{"formula": "ferroelectric orthorhombic hafnium oxide", "case": "nearest-neighbor N_{O}–Y_{Hf} pair, in its lowest form at each charge", "xc": "DD-r2SCAN", "remark": "the supercell may bias an open shell's anisotropy; not checked against measurements", "linear strain dependence of the formation energy under in-plane biaxial tension on (001), defect charge +1, Fermi level pinned at the valence band edge [meV/%]": -215, "∂E_form/∂ε for [100] uniaxial loading with free lateral relaxation, tensile strain positive, charge +1, Fermi energy at the VBM [meV/%]": -16}
{"formula": "α-cristobalite SiO₂(101) surface with 4.9 single silanol groups/nm²", "case": "reaction O-AlMe2* + iPrOH → O-AlMe(OiPr)* + CH4 (co-reactant's ligand exchange; following O-H* + AlMe3 → O-AlMe2* + CH4; the grafted Al is bonded to one O and one OH of the surface), 1.63 nm² cell", "xc": "r2SCAN+rVV10", "vacuum-referenced highest occupied level of the reacted slab once any volatile product has desorbed [eV]": -7.46, "post-reaction slab LUMO (vs. vacuum, any volatile product removed) [eV]": -1.16, "reaction-induced change in the cell's outward surface dipole, with any gaseous byproduct removed, relative to the surface before the step [e Å]": 0.61}